Computed values

When a free-standing 0.41 nm thick (111) film of NiAl [Pm-3m] (5 atomic layers, both faces Al-terminated, 300 K, current along [1-21]) is calculated with r2SCAN (remark: not checked against measurements), the ballistic conductance per width (Fermi level shifted by -0.2 eV) is 6.16 G₀/nm, the ballistic conductance per width (Fermi level shifted by -0.1 eV) is 5.54 G₀/nm, the ballistic conductance per width (Fermi level shifted by +0.1 eV) is 4.12 G₀/nm and the ballistic conductance per width (Fermi level shifted by +0.2 eV) is 3.27 G₀/nm.
When a free-standing 0.71 nm thick (10-10) film of Os [P63/mmc] (6 atomic layers, both faces Os-terminated and cut 0.79 Å above the next layer, 300 K, current along [1-210]) is calculated with PBEsol + non-self-consistent spin-orbit coupling on rescaled r2SCAN geometries (remark: not checked against measurements; functionals differ widely on its moments), the ballistic conductance per width (Fermi level shifted by -0.2 eV) is 12.9 G₀/nm, the ballistic conductance per width (Fermi level shifted by -0.1 eV) is 14.2 G₀/nm, the ballistic conductance per width (Fermi level shifted by +0.1 eV) is 11.9 G₀/nm and the ballistic conductance per width (Fermi level shifted by +0.2 eV) is 11.6 G₀/nm.
When a free-standing 1.14 nm thick (112) film of Al3Ti [I4/mmm] (D022 structure, 5 atomic layers, 300 K, current along [11-1]) is calculated with PBEsol on rescaled r2SCAN geometries (remark: not checked against measurements; functionals differ widely on its moments), the ballistic conductance per width (Fermi level shifted by -0.2 eV) is 7.16 G₀/nm, the ballistic conductance per width (Fermi level shifted by -0.1 eV) is 6.39 G₀/nm, the ballistic conductance per width (Fermi level shifted by +0.1 eV) is 7.39 G₀/nm and the ballistic conductance per width (Fermi level shifted by +0.2 eV) is 5.89 G₀/nm.
When a freestanding 0.18-nm-thick (010)-oriented thin film of platinum silicide [Pnma] (1-atomic-layer slab, [100] transport direction, 300 K) is calculated with PBEsol on rescaled r2SCAN geometries (remark: not checked against measurements; as cut, the layer is separate chains rather than a bonded sheet; partly reconstructed from the ideal cut; very sensitive to the Fermi level), the ballistic conductance per width is 0.995 G₀/nm, the ballistic conductance per cross-sectional area is 0.429 ×10¹⁵ S/m², the ratio to the bulk's ballistic conductance per area is 0.952 and the ratio to the bulk's conductivity (at the same constant relaxation time) is 0.371.
We ran RPBE on rescaled r2SCAN geometries on a free-standing 3.04 nm thick (110) film of Ta [Im-3m] (13 atomic layers, 300 K, current along [001]) (remark: not checked against measurements; a lower magnetic state may have been missed) and found that its ballistic conductance per width is 63.5 G₀/nm, its ballistic conductance per cross-sectional area is 1.60 ×10¹⁵ S/m², its ratio to the bulk's ballistic conductance per area is 0.921 and its ratio to the bulk's conductivity (at the same constant relaxation time) is 0.850.
We ran PBEsol + non-self-consistent spin-orbit coupling on rescaled r2SCAN geometries on a freestanding 0.42-nm-thick (110)-oriented thin film of IrAl [Pm-3m] (number of atomic layers: 2, T: 300 K, transport axis: [1-10]) (remark: not checked against measurements) and found that its ballistic conductance per width (Fermi level shifted by -0.2 eV) is 4.80 G₀/nm, its ballistic conductance per width (Fermi level shifted by -0.1 eV) is 6.01 G₀/nm, its ballistic conductance per width (Fermi level shifted by +0.1 eV) is 5.81 G₀/nm and its ballistic conductance per width (Fermi level shifted by +0.2 eV) is 5.64 G₀/nm.
We ran PBEsol + non-self-consistent spin-orbit coupling on rescaled r2SCAN geometries on a freestanding 0.67-nm-thick (111)-oriented thin film of iridium [Fm-3m] (3 atomic layers thick, top surface covered by an ordered nitrogen overlayer at 7.8 atoms nm⁻², T = 300 K, current ∥ [1-21]) (remark: not checked against measurements) and found that its ballistic conductance per width (Fermi level shifted by -0.2 eV) is 11.3 G₀/nm, its ballistic conductance per width (Fermi level shifted by -0.1 eV) is 11.5 G₀/nm, its ballistic conductance per width (Fermi level shifted by +0.1 eV) is 10.8 G₀/nm and its ballistic conductance per width (Fermi level shifted by +0.2 eV) is 10.1 G₀/nm.
We ran r2SCAN on a freestanding 0.75-nm-thick (110)-oriented thin film of cobalt disilicide [Fm-3m] (4 atomic layers thick, top surface covered by an ordered chlorine overlayer at 5 atoms nm⁻², T = 300 K, current ∥ [1-10]) (remark: not checked against measurements) and found that its ballistic conductance per width is 5.04 G₀/nm, its ballistic conductance per cross-sectional area is 0.519 ×10¹⁵ S/m², its ratio to the bulk's ballistic conductance per area is 0.650, its ratio to the bulk's conductivity (at the same constant relaxation time) is 0.375 and its ratio to the clean film's ballistic conductance (along the same crystal direction) is 0.694.
When a freestanding 0.93-nm-thick (100)-oriented thin film of Mo3Al [Pm-3n] (7 atomic layers thick, Al/Mo-terminated on both sides, at 300 K, current parallel to the better-conducting in-plane <100> axis) is calculated with r2SCAN (remark: not checked against measurements), the ballistic conductance per width (Fermi level shifted by -0.2 eV) is 7.52 G₀/nm, the ballistic conductance per width (Fermi level shifted by -0.1 eV) is 7.77 G₀/nm, the ballistic conductance per width (Fermi level shifted by +0.1 eV) is 6.75 G₀/nm and the ballistic conductance per width (Fermi level shifted by +0.2 eV) is 7.24 G₀/nm.
When a free-standing 0.43 nm thick (0001) film of Ru [P63/mmc] (2 atomic layers, 300 K, current along [11-20]) is calculated with PBEsol + non-self-consistent spin-orbit coupling on rescaled r2SCAN geometries (remark: not checked against measurements), the ballistic conductance per width is 8.52 G₀/nm, the ballistic conductance per cross-sectional area is 1.56 ×10¹⁵ S/m², the ratio to the bulk's ballistic conductance per area is 1.07 and the ratio to the bulk's conductivity (at the same constant relaxation time) is 0.794.
When a freestanding 2.28-nm-thick (001)-oriented thin film of tantalum phosphide [I41md] (16 atomic layers thick, inequivalent surfaces, Ta termination on top, T = 300 K, current ∥ the more conductive in-plane ⟨100⟩ axis) is calculated with r2SCAN (remark: not checked against measurements; magnetic here, unlike the bulk, perhaps spuriously; functionals differ widely on its moments), the ballistic conductance per width is 8.01 G₀/nm, the ballistic conductance per cross-sectional area is 0.272 ×10¹⁵ S/m², the ratio to the bulk's ballistic conductance per area is 5.33, the ratio to the bulk's conductivity (at the same constant relaxation time) is 4.11 and the share of the ballistic conductance in the majority spin channel is 50 %.
When a free-standing 1.75 nm thick (100) film of CoSi [P213] (32 atomic layers, both faces Co/Si-terminated and cut 0.87 Å above the next Co/Si layer, 300 K, current along the more conductive in-plane <100> axis) is calculated with PBEsol + non-self-consistent spin-orbit coupling on rescaled r2SCAN geometries (remark: not checked against measurements; functionals differ widely on its moments), the ballistic conductance per width (Fermi level shifted by -0.2 eV) is 5.52 G₀/nm, the ballistic conductance per width (Fermi level shifted by -0.1 eV) is 4.71 G₀/nm, the ballistic conductance per width (Fermi level shifted by +0.1 eV) is 5.07 G₀/nm and the ballistic conductance per width (Fermi level shifted by +0.2 eV) is 5.01 G₀/nm.